According to B3LYP-D4/C-PCM with no outer waters, [CuI2(H2O)3] in water (square pyramidal, doublet) has a Cu–I bond length of 2.630 Å, a shortest Cu–O(aqua) bond length of 2.109 Å and a max. copper–water bond length r(Cu–Ow) of 2.303 Å.
According to DD-r2SCAN, Al at a substitutional site neighboring a C interstitial in diamond (C) (in its lowest form at each charge) (remark: the spin is unsure) has an acceptor ionization energy (0/1−) of 2.48 eV, a pressure coefficient of the energy separation from the VBM up to the (0/-1) level of 10 meV/GPa and a pressure dependence of the (0/-1) level depth below EC, d(EC − ET)/dP of -5 meV/GPa.
According to r2SCAN with semicore states, a Ga atom (bonded to 4 O at 1.82 to 1.92 Å) in amorphous In-Ga-Zn oxide (In:Ga:Zn = 2:1:3) (defect-free, quenched sample 7) (remark: such values missed their lab check; a learned potential made the glass) has a gallium-71 quadrupolar coupling C_Q of 22.9 MHz.
At the HSE06+D3(BJ) level, a regular Al-O bond near the interface of amorphous Al2O3 on SnO(001) (0.4 Å into the amorphous Al2O3 from interface 1, total charge 0, reaction: Al-O + H2O → Al-OH + H-O) (remark: one path at one site in one model; may include a change elsewhere in the stack; not checked against measurements) shows a forward energy barrier of 0.27 eV, an ETS − EFS of 1.44 eV and an energy of reaction (final minus initial state) of -1.16 eV.
According to HSE06 on r2SCAN geometries, AlAs (F-43m) (under a constant hydrostatic tension of 2 GPa, in shear on (111) along [11-2], other stresses relaxed, stress and strain counted from the hydrostatic state) (remark: not checked against measurements; a rough estimate, from a coarse k-mesh; another distortion may set in much earlier) has an estimated ideal shear strength (ISS) at the peak strain from r2SCAN of 7.09 GPa.
At the rev-vdW-DF2 level, Ru(CH3)Cl(CO)3 adsorbed on Al/Ru-terminated RuAl(110) shows a net charge of the adsorbed species by Bader analysis of -2.35 e, a work function change upon adsorption at one adsorbate per 1.01 nm² of 0.47 eV and a highest harmonic wavenumber of the adsorbate of 3069 cm^-1.
According to LAK + Landauer transport, Ru in place of Ti at the (113) twin boundary in C54-phase TiSi2 (1.4 solute atoms per nm², with a the shortest axis and c the longest) (remark: the same calculation in r2SCAN missed its lab check on pure metals' clean boundaries; may not be converged) has an increase in resistance-area product over the clean boundary of 0.26 fΩ m², a specific resistance of 1.92 fΩ m², a mean electron reflection probability of 53.7 % and a Landauer conductance divided by cross-sectional area of 0.2798 ×10¹⁵ S/m².
According to PBEsol + non-self-consistent spin-orbit coupling on rescaled r2SCAN geometries, a freestanding 2.43 nm thick membrane with (010) surface orientation, made of HfSi2 (Cmcm) (16 atomic layers, both faces Si-terminated and cut 2.10 Å above the next Hf layer, 300 K, current along [001]) (remark: not checked against measurements) has a ballistic conductance divided by width (Gb/W) of 12.9 G₀/nm, a ballistic conductance normalised to cross-sectional area of 0.413 ×10¹⁵ S/m², a per-area ballistic conductance ratio (G/A)/(G/A)_bulk of 0.992 and a conductivity relative to bulk at the same constant relaxation time of 0.927.